{"formula": "tetragonal AgCuZnSiSe4", "sg": "I-4", "xc": "PET-OMat-S (machine-learned potential)", "bulk modulus [GPa]": 56}
{"formula": "tetragonal Be4CdS5", "sg": "I-4m2", "xc": "PBEsol", "bulk modulus [GPa]": 88}
{"formula": "tetragonal Hf4AlPb", "sg": "I422", "xc": "HSE06", "bulk modulus [GPa]": 119}
{"formula": "rhombohedral MgY2HfO6", "sg": "R-3", "xc": "PET-OMAD-S (machine-learned potential)", "bulk modulus [GPa]": 125}
{"formula": "hexagonal ScIn2GaO6", "sg": "P-6m2", "xc": "PET-OMat-S (machine-learned potential)", "bulk modulus [GPa]": 158}
{"formula": "ZrRh2Au", "sg": "P4/mmm", "xc": "HSE06", "bulk modulus [GPa]": 213}
{"formula": "monoclinic InGaAl2Sb3As", "sg": "Cm", "xc": "PBEsol", "bulk modulus [GPa]": 53}
{"formula": "hexagonal Sc2AlN", "sg": "P63/mmc", "xc": "HSE06", "bulk modulus [GPa]": 116}
{"formula": "tetragonal Mg4La2AlInO2", "sg": "I4/mmm", "xc": "MACE-MPA-0 (machine-learned potential)", "bulk modulus [GPa]": 57}
{"formula": "tetragonal HfTiMnRu", "sg": "P4mm", "xc": "PBEsol", "bulk modulus [GPa]": 198}
{"formula": "tetragonal CaLaZn", "sg": "I4mm", "xc": "HSE06", "bulk modulus [GPa]": 28}
{"formula": "ScPS2", "sg": "Cm", "xc": "PBEsol", "bulk modulus [GPa]": 28}
{"formula": "orthorhombic Zr2Cu4SiGe3", "sg": "Amm2", "xc": "MACE-MPA-0 (machine-learned potential)", "bulk modulus [GPa]": 134}
{"formula": "half-Heusler TiIrAs", "xc": "PBEsol", "bulk modulus [GPa]": 187}
{"formula": "monoclinic CaCdAl8O14", "sg": "C2", "xc": "HSE06", "bulk modulus [GPa]": 131}
{"formula": "Y2Ni4SnSi3", "sg": "Amm2", "xc": "PBEsol", "bulk modulus [GPa]": 135}
{"formula": "monoclinic CaMgYWO6", "sg": "Cm", "xc": "SevenNet-0 (machine-learned potential)", "bulk modulus [GPa]": 138}
{"formula": "rhombohedral Ta3C2", "sg": "R-3c", "xc": "PET-OMAD-S (machine-learned potential)", "bulk modulus [GPa]": 272}
{"formula": "cubic BaSrAuAs", "sg": "F-43m", "xc": "LDA", "bulk modulus [GPa]": 50}
{"formula": "marcasite-type iron diselenide", "sg": "Pnnm", "case": "at 8 gigapascals", "observed": "FeSe2 (marcasite type (ferroselite), Pnnm): bulk modulus 121.6 GPa (single crystal, 298 K, second-order Birch-Murnaghan fit to 46 GPa, X-ray diffraction under pressure)", "xc": "PBEsol", "bulk modulus [GPa]": 176}
{"formula": "monoclinic AgBSe2", "sg": "C2/m", "xc": "PET-OMat-S (machine-learned potential)", "bulk modulus [GPa]": 41}
{"formula": "cubic TaFe2In", "sg": "Fm-3m", "xc": "PBEsol", "bulk modulus [GPa]": 222}
{"formula": "monoclinic TiSnS2Te2", "sg": "C2", "xc": "PBEsol", "bulk modulus [GPa]": 8}
{"formula": "trigonal Ni3CuAl2", "sg": "P3m1", "xc": "PBEsol", "bulk modulus [GPa]": 152}
{"formula": "trigonal GaSiSb", "sg": "P-3m1", "xc": "LDA", "bulk modulus [GPa]": 64}
{"formula": "Au2SnBi2", "sg": "P21/m", "xc": "PET-OMAD-S (machine-learned potential)", "bulk modulus [GPa]": 56}
{"formula": "Rh2CuInB", "sg": "P4/mmm", "xc": "PBEsol", "bulk modulus [GPa]": 195}
{"formula": "hexagonal Zr6PtAl2", "sg": "P-62m", "xc": "PET-OMAD-S (machine-learned potential)", "bulk modulus [GPa]": 102}
{"formula": "VPtGa", "sg": "F-43m", "xc": "PBEsol", "bulk modulus [GPa]": 175}
{"formula": "trigonal CsSnSb", "sg": "P3m1", "xc": "PET-OMAD-S (machine-learned potential)", "remark": "doubtful: it relaxed to a cell whose proportions differ from the given one's by over 8%", "bulk modulus [GPa]": 21}
{"formula": "orthorhombic HfZr2Co3Zn3In3", "sg": "Imm2", "xc": "PBEsol", "bulk modulus [GPa]": 140}
{"formula": "cubic NbVMo2", "sg": "Fm-3m", "xc": "r2SCAN", "bulk modulus [GPa]": 229}